Computed values

r²SCAN predicts that the H interstitial in zinc-blende AlAs (in the lowest form on its migration path) (remark: not checked against measurements) has a relaxation volume ΔV$_{rel}$ of the +1 charge state, Fermi energy at the valence band edge of 10.6 Å3 and a charge-state +1 relaxation volume, Fermi level pinned to the conduction band edge of 7.5 Å3.

HSE gives a Mg–vacancy defect pair ($\mathrm{Mg_{Si}}$–$\mathrm{V_{N}}$) in beta-Si$_3$N$_4$ (in its lowest form at each charge) (remark: not checked against measurements) a relaxation volume ΔV$_{rel}$ of the -2 charge state, Fermi energy at the valence band edge of 7.2 Å3 and a charge-state -2 relaxation volume, Fermi level pinned to the conduction band edge of 2.8 Å3.

r²SCAN predicts that a B–H defect pair ($\mathrm{B_{Ge}}$–$\mathrm{H_{i}}$) in zinc-blende SiGe (an ordered alloy, in its lowest form at each charge) (remark: not checked against measurements) has a V$_{rel}$ (q = 0) of -9.8 Å3, a slope of the defect formation energy versus biaxial strain in the (001) plane (tensile positive) for charge state 0 of 67 meV/%, a strain derivative of the defect formation energy for uniaxial stress along [110] (tensile strain positive), charge state 0, minimum over defect orientations of 11 meV/% and a strain derivative of the defect formation energy for uniaxial stress along [110] (tensile strain positive), charge state 0, maximum over defect orientations of 54 meV/%.

HSE predicts that a Si–O defect pair ($\mathrm{Si_{Zr}}$–$\mathrm{O_{i}}$) in monoclinic ZrO$_2$ (in its lowest form at each charge) (remark: not checked against measurements) has a relaxation volume ΔV$_{rel}$ of the +1 charge state, Fermi energy at the valence band edge of 0.1 Å3 and a charge-state +1 relaxation volume, Fermi level pinned to the conduction band edge of -0.5 Å3.

HSE gives an Al–vacancy defect pair ($\mathrm{Al_{Hf}}$–$\mathrm{V_{O}}$) in baddeleyite-type HfO$_2$ (in its lowest form at each charge) (remark: not checked against measurements) a V$_{rel}$ (q = 0) of -3.5 Å3.

DD-r2SCAN predicts that C on N's site in wurtzite AlN in P63mc (in its lowest form at each charge) (remark: not checked against measurements) has a relaxation volume ΔV$_{rel}$ of the -1 charge state, Fermi energy at the valence band edge of 4.4 Å3, a charge-state -1 relaxation volume, Fermi level pinned to the conduction band edge of -2.6 Å3, a gradient of formation energy against tensile biaxial strain, (001) plane, charge -1, p-type limit (E$_F$ at VBM) of -207 meV/% and a strain coefficient of the formation energy for uniaxial stress along [100], tension positive, charge state q = -1, E$_F$ = VBM of -74 meV/%.

HSE gives a C–F defect pair ($\mathrm{C_{Si}}$–$\mathrm{F_{O}}$) in quartz (SiO$_2$) in P3$_2$21, #154 (in its lowest form at each charge) (remark: depends on the cell's size; not checked against measurements) a relaxation volume ΔV$_{rel}$ of the -1 charge state, Fermi energy at the valence band edge of -38.3 Å3, a charge-state -1 relaxation volume, Fermi level pinned to the conduction band edge of -55.1 Å3, a gradient of formation energy against tensile biaxial strain, (001) plane, charge -1, p-type limit (E$_F$ at VBM) of 139 meV/%, a strain sensitivity of the defect formation energy under [100] uniaxial tensile stress, signed minimum over orientations (q = -1, Fermi level at VBM) of -2 meV/% and an upper limit over orientations of the formation energy vs. tensile strain slope, uniaxial stress along [100], charge -1, Fermi energy at the valence band edge of 134 meV/%.

RPBE gives Ag incorporated on the Ru sublattice in CsCl-type RuAl (remark: not checked against measurements) a V$_{rel}$ of 4.1 Å3, a rate of change of formation energy with (001) in-plane biaxial tensile strain of -52 meV/% and a dE_f/dε (uniaxial stress ∥ [100], tensile ε > 0) of -18 meV/%.

HSE gives a Sn–F defect pair ($\mathrm{Sn_{Ga}}$–$\mathrm{F_{i}}$) in InGaZnO$_4$ in P2/m, #10 (with its cations ordered, in its lowest form at each charge) (remark: not checked against measurements) a V$_{rel}$ (q = 0) of 14.3 Å3, a slope of the defect formation energy versus biaxial strain in the (001) plane (tensile positive) for charge state 0 of -186 meV/% and a dE_f/dε (uniaxial stress ∥ [100], tensile ε > 0, q = 0) of -57 meV/%.

r²SCAN gives Cr incorporated on the Ni sublattice in MnP-type NiSi (remark: not checked against measurements) a V$_{rel}$ of 4.4 Å3, a site-projected magnetic moment at the solute, μ$_{solute}$ of 1.7 Bohr magnetons, a defect-induced change in total magnetic moment of 1.9 Bohr magnetons, a rate of change of formation energy with (001) in-plane biaxial tensile strain of 14 meV/% and a dE_f/dε (uniaxial stress ∥ [100], tensile ε > 0) of -25 meV/%.

r²SCAN gives Mg incorporated on the Ni sublattice in B2 NiAl in Pm$\bar{3}$m, #221 (remark: not checked against measurements) a V$_{rel}$ of 9.2 Å3, a rate of change of formation energy with (001) in-plane biaxial tensile strain of -73 meV/% and a dE_f/dε (uniaxial stress ∥ [100], tensile ε > 0) of -22 meV/%.

DD-r2SCAN gives the H interstitial in cubic BAs in F$\bar{4}$3m, #216 (in its lowest form at each charge) (remark: not checked against measurements) a relaxation volume ΔV$_{rel}$ of the -1 charge state, Fermi energy at the valence band edge of 6.6 Å3, a charge-state -1 relaxation volume, Fermi level pinned to the conduction band edge of 7.6 Å3, a gradient of formation energy against tensile biaxial strain, (001) plane, charge -1, p-type limit (E$_F$ at VBM) of -92 meV/%, a strain sensitivity of the defect formation energy under [110] uniaxial tensile stress, signed minimum over orientations (q = -1, Fermi level at VBM) of -70 meV/% and an upper limit over orientations of the formation energy vs. tensile strain slope, uniaxial stress along [110], charge -1, Fermi energy at the valence band edge of -21 meV/%.

HSEsol gives a H–H defect pair ($\mathrm{H_{i}}$–$\mathrm{H_{i}}$) in MgO in Fm$\bar{3}$m, #225 (in its lowest form at each charge) (remark: not checked against measurements) a V$_{rel}$ (q = 0) of 12.7 Å3, a slope of the defect formation energy versus biaxial strain in the (001) plane (tensile positive) for charge state 0 of -192 meV/%, a strain derivative of the defect formation energy for uniaxial stress along [110] (tensile strain positive), charge state 0, minimum over defect orientations of -114 meV/% and a strain derivative of the defect formation energy for uniaxial stress along [110] (tensile strain positive), charge state 0, maximum over defect orientations of -65 meV/%.

r²SCAN predicts that Si vacancy in PdSi in Pnma has a defect relaxation volume (192-site supercell) of -6.3 Å3 and a shortest vacancy–Pd distance of 2.46 angstrom.

r²SCAN predicts that Cl on C's site next to interstitial O in 4H-SiC in P63mc (in its lowest form at each charge) (remark: not checked against measurements) has a relaxation volume ΔV$_{rel}$ of the +1 charge state, Fermi energy at the valence band edge of 18.9 Å3, a charge-state +1 relaxation volume, Fermi level pinned to the conduction band edge of 19.2 Å3, a gradient of formation energy against tensile biaxial strain, (001) plane, charge +1, p-type limit (E$_F$ at VBM) of -481 meV/%, a strain sensitivity of the defect formation energy under [100] uniaxial tensile stress, signed minimum over orientations (q = +1, Fermi level at VBM) of -238 meV/% and an upper limit over orientations of the formation energy vs. tensile strain slope, uniaxial stress along [100], charge +1, Fermi energy at the valence band edge of -101 meV/%.

r²SCAN gives substitutional Zn in fcc Ir in Fm$\bar{3}$m, #225 (remark: the same calculation in PBEsol missed its lab check) a V$_{rel}$ of -0.6 Å3, a rate of change of formation energy with (111) in-plane biaxial tensile strain of 21 meV/% and a dE_f/dε (uniaxial stress ∥ [100], tensile ε > 0) of 6 meV/%.